Calculated properties

Within harmonic transition-state theory on r2SCAN+rVV10//rev-vdW-DF2, splitting of chemisorbed CH2CH into adsorbed C2H2 and a hydrogen adatom on Al-terminated NiAl(100) (remark: the same calculation in rev-vdW-DF2 missed its lab check on barriers) is found to have a log10(k_1/s⁻¹), forward step, T = 200 °C of 7.5, a log10(k_1/s⁻¹), forward step, T = 300 °C of 8.5, a log10(k_1/s⁻¹), forward step, T = 400 °C of 9.1 and a log10(k_rev/s⁻¹) at 300 °C, per site at unit coverages of 5.9.
the reactant complex of the gas-phase insertion MoOCl3 + SiF2 → MoO(SiClF2)Cl2 (doublet) was studied in ωB97M-V//ωB97X-D3(BJ) (remark: not checked against measurements), where its H − H(separated reactants) at 298 K equals -50.8 kJ mol⁻¹.
Within DD-PBE0 on HSE06 geometries, a nearest-neighbor La_Hf–Y_Hf pair in zircon-type HfSiO4 (charge 0, spin 1, about C1 symmetry, nucleus: Si with 4 O at 1.60 to 1.62 Å, 6.25 Å from the atom with the most spin) (remark: the defect's images may have set the spin's place) is found to have a net unpaired spin inside the atomic Voronoi polyhedron of -0.020 electrons.
Co in P6_3/mmc (under uniaxial strain perpendicular to (0001), in-plane lattice parameters fixed) was studied in DFT (PBEsol) (remark: not checked against measurements; approximate; only a few wavevectors were tested), where its critical true stress σ_c (phonon instability occurs first) equals 32.0 GPa and its tensile ε_eng at instability onset equals 10.7 %.
rutile GeO2 (P42/mnm) with Zr at 6.25% of the Ge positions and a dopant density of 2.2 × 10²¹ /cm³ (periodically doped with neutral impurities, r2SCAN cell parameters from before doping, excluding SOC) was studied in TASK on r2SCAN geometries (remark: not checked against measurements), where its mean position above E_v of the Zr d level in the conduction band equals 5.79 eV, its onset of the Zr d band within the conduction band, measured from the valence band top equals 5.08 eV, its maximum energy of the Zr d band within the conduction band (VBM = 0) equals 6.40 eV, its Zr d-level filling in the conduction band equals 0.0 % and its proportion of the zirconium d level in the conduction band residing on zirconium equals 65 %.
Within harmonic transition-state theory on RPBE//rev-vdW-DF2, the reaction Ti(CH3CH(CH3)O)* → TiO* + CH3CHCH3* on N/Ti-terminated TiN(100) is found to have a log10(k_1/s⁻¹), forward step, T = 200 °C of 5.1, a log10(k_1/s⁻¹), forward step, T = 300 °C of 6.6, a log10(k_1/s⁻¹), forward step, T = 400 °C of 7.7 and a log10(k_rev/s⁻¹) at 300 °C, per site at unit coverages of 1.3.
*Al(CH3)3 → *Al(CH3)2 + *CH3 on Mo(321) (CH3 precoverage 7.2 nm⁻²) (in-plane cell area 1.11 nm²) was studied in rev-vdW-DF2 (remark: this method missed its lab check on clean surfaces' barriers; it may split as it lands; the saddle has no imaginary mode on a rigid slab; the layer rearranges into a higher form than its reference, and a lower one may exist; the search may have missed a lower arrangement of the layer), where its activation energy from the adsorbed reactant equals 0.79 eV.
Within harmonic transition-state theory on rev-vdW-DF2, the splitting of adsorbed O2 into 2 adsorbed oxygen atoms on the iridium (111) surface carrying 1.9 cyclopentadienyl groups per square nanometer (in-plane cell area 1.61 nm²) (remark: this method missed its lab check on clean surfaces' barriers; the layer has a lower arrangement that the search missed) is found to have a log10(k_rev/s⁻¹) at 300 °C, per site at unit coverages of -6.9.
Within rev-vdW-DF2, the reaction AlBr* → Al* + Br* on Al-terminated D023-ZrAl3(110) is found to have a d_TS(Al-Br), breaking bond of 2.96 Å, a TS imaginary mode frequency with a frozen slab (absolute value) of 33 cm⁻¹, a Q_ads^TS (Bader, net) of -0.60 e and a zero-point energy correction to the forward activation energy of -0.01 eV.
A Si atom (bonded to 4 Si at 2.36 to 2.42 Å; 2.4 Å from the defect's centre; 1.5 Å into the Si from the interface) at a Si vacancy (charge -1; spin moment 1 μB; 0.9 Å into the Si from the interface) in a stack of SiO2/Si(111) stack was studied in r2SCAN ΔSCF on HSE06 geometries (remark: atoms' shifts narrowly missed their lab check; one small model of the interface; the mean of any spin-split line; the carrier is trapped on other atoms nearby; the frozen core made Si's shifts 12% too large in test molecules), where its E_B(Si 2p, with defect) − E_B(Si 2p, same atom without defect) equals -0.40 eV.
Within rev-vdW-DF2, a bilayer of H-MoSeTe (Se-Mo-Te from the bottom) on H-MoSeTe (Te-Mo-Se from the bottom) sliding from AbA BaB to AbA CbC stacking (stacking sequence read from the bottom up, capital letters denote anions) (remark: not checked against measurements) is found to have a lattice constant a (taken from the isolated layer and kept fixed) of 3.409 Å.
A C atom (in C5HF6O2, which has no bond to the surface; bonded to 3 F and C; one of 2 alike) of reacted hexafluoroacetylacetone (enol) (split into C5HF6O2 (with no bond to the surface) and H (on N)) on NH2/NH-terminated a-Si3N4 (4.3 NH2 nm⁻², 4.3 NH nm⁻²) (adsorbate coverage of 0.86 per nm²) was studied in PBEsol ΔSCF on r2SCAN+rVV10 geometries (remark: not checked against measurements; one small patch, and a learned potential made the glass; the surface is metastable, as it has a lower form; other products may be lower), where its core-level C 1s binding-energy shift relative to C bonded to 3 F and C in gaseous Hhfac, a mean over 2 such atoms equals -2.83 eV.
Interstitial As in GaAlSb2 in P-4m2 (an ordered alloy, in the growth that favours it most, with chemical potentials relative to the elements of -0.74 eV for As) was studied in r2SCAN+rVV10 with HSE06 band edges (remark: a lower state may be missing; not checked against measurements), where its formation energy (charge +1, Fermi level at VBM) equals 2.71 eV, its formation energy (charge 0, Fermi level at VBM) equals 3.18 eV, its formation energy (charge -1, Fermi level at VBM) equals 3.73 eV and its ΔH_f (E_F = E_VBM + E_g/2) equals 3.18 eV.
Nb on Al's site in α-Al2O3 in R-3c (charge -1, spin 3/2, about C3 symmetry, nucleus: O with 3 Al at 1.81 to 1.98 Å and 1 Nb at 2.16 Å, 2.16 Å from the atom with the most spin, mean of 3 alike) was studied in HSE06 hybrid DFT, where its ¹⁷O Fermi contact term equals -1.07 MHz, its anisotropic ¹⁷O hyperfine coupling constant b (A∥ = a + 2b) equals 1.33 MHz, its ¹⁷O quadrupolar coupling constant C_Q equals 2.55 MHz, its η_EFG equals 0.67, its net unpaired spin inside the atomic Voronoi polyhedron equals 0.081 electrons and its PAW-sphere p spin population of the atom equals 0.016 electrons.
Li/P co-doped zinc-blende AlN (8.33% Li and 8.33% P, as fractions of cation sites) (σ = 0, single SQS configuration, Al40Li4P4N48) was studied in r2SCAN+rVV10, where its cell volume per cation equals 20.55 Å³.
Within harmonic transition-state theory on r2SCAN+rVV10//rev-vdW-DF2, the reaction SiCl2* → SiCl* + Cl* on Si-terminated Mo3Si(110) precovered with 4.4 Cl per nm² (1.35 nm² cell) (remark: the same calculation in rev-vdW-DF2 missed its lab check on clean surfaces' barriers; any barrier to entering the layer is left out) is found to have a log10 of the reactive sticking coefficient at 300 °C, neglecting site blocking by the layer of 0.0.